Simulation summary

Task: estimate the optB88-vdW//rev-vdW-DF2 result for CH₂NH₂(ads) → CHNH₂(ads) + H(ads) on hexagonal MoSi₂(101̄1) (Si termination) (remark: the same calculation in rev-vdW-DF2 missed its lab check; the surface itself rearranges).
Answer: activation energy from the adsorbed reactant 0.89 eV

Task: estimate the r2SCAN+rVV10 on rescaled PBEsol geometries result for the (2 1̄ 1) free surface of NiAl (Pm3̄m) (unreconstructed, vicinal to Al-ended (100), lowest-energy edge termination in PBEsol at midway chemical potentials, whose least coordinated atom is Al with 6 neighbours, stoichiometric) (remark: not checked against measurements).
Answer: γ_surf (chemical potentials midway between the pure elements' limits) 2.35 J m⁻²